DFT results

- La2BiTe (Fddd): r²SCAN volume 35.6 Å³ per atom
- GeBiTe$_3$ (R$\bar{3}$): rev-vdW-DF2 volume 33.6 Å³ per atom
- Bi$_3$Hg$_4$Cs (P4/mmm): PET-OMat-S (machine-learned potential) volume 34.8 Å³ per atom
- Ru4CoPtAl6 (P4/mmm), +0.5% equibiaxial strain in (001): PET-OMat-S (machine-learned potential) volume 13.5 Å³ per atom